Calculated properties

Crystal, Space group, System, Theory, Result
Y₈As₃PS₃, #166, "neutral interstitial P, 30-atom cell", GGA-PBEsol, electronic density of states near the Fermi level (within about 0.4 eV) 0.325 states/eV per atom
Sr₃ScTi₂O₉, #164, "N incorporated on the O sublattice (next to 2 Ti), 1 in 18", GGA-PBEsol, electronic density of states near the Fermi level (within about 0.4 eV) 0.328 states/eV per atom
YPtAs, #194, -, MS-B86bl, electronic density of states near the Fermi level (within about 0.4 eV) 0.271 states/eV per atom
cubic titanium(IV) carbide, -, "Ru incorporated on the Ti sublattice, 1 in 16", rev-vdW-DF2, electronic density of states near the Fermi level (within about 0.4 eV) 0.305 states/eV per atom
Ba₂AgAuAs₂, #187, "neutral Au-site vacancy, 24-atom cell", r2SCAN-L, electronic density of states near the Fermi level (within about 0.4 eV) 0.203 states/eV per atom
paramontroseite vanadium(IV) oxide, -, "Na incorporated on the vanadium sublattice, 1 in 8", GGA-PBEsol, electronic density of states near the Fermi level (within about 0.4 eV) 0.364 states/eV per atom; spin polarization around the Fermi energy 66.56 %; total spin moment ms of the cell 4 Bohr magnetons; maximum spin magnetic moment on a single atom 0.961 Bohr magnetons
TaW3Se8, Pmm2, "neutral Ta-on-W antisite (site 3 of 3), 24-atom cell", rev-vdW-DF2, electronic density of states near the Fermi level (within about 0.4 eV) 0.470 states/eV per atom
Mg₅Pd, #157, "Ni incorporated on the Pd sublattice, 1 in 12", r2SCAN+rVV10, electronic density of states near the Fermi level (within about 0.4 eV) 0.371 states/eV per atom
anti-ReO3-type trisodium nitride, -, -, revTPSS, electronic density of states near the Fermi level (within about 0.4 eV) 0.663 states/eV per atom
TaW₃S₂Se₆, #156, -, HSE06+D3(BJ), electronic density of states near the Fermi level (within about 0.4 eV) 0.146 states/eV per atom
Fe₁₁Si, #12, -, HSEsol, electronic density of states near the Fermi level (within about 0.4 eV) 0.392 states/eV per atom; spin polarization around the Fermi energy -38.82 %; maximum spin magnetic moment on a single atom 3.049 Bohr magnetons
SrCoGa₅, #123, "Al incorporated on the Ga sublattice (12-fold site), 1 in 20", r²SCAN, electronic density of states near the Fermi level (within about 0.4 eV) 0.401 states/eV per atom
RhCoZnAl, #216, "neutral Al-site vacancy, 32-atom cell", GGA-PBEsol, electronic density of states near the Fermi level (within about 0.4 eV) 0.924 states/eV per atom; spin polarization around the Fermi energy -17.43 %; total spin moment ms of the cell 1.354 Bohr magnetons; maximum spin magnetic moment on a single atom 0.402 Bohr magnetons
YIr₂, #194, -, TM, electronic density of states near the Fermi level (within about 0.4 eV) 0.609 states/eV per atom
TiMoC2, R3m, -, SOGGA, electronic density of states near the Fermi level (within about 0.4 eV) 0.101 states/eV per atom
β-MoB2, R-3m, "Hf substituting for Mo, 1 in 8", GGA-PBEsol, electronic density of states near the Fermi level (within about 0.4 eV) 0.268 states/eV per atom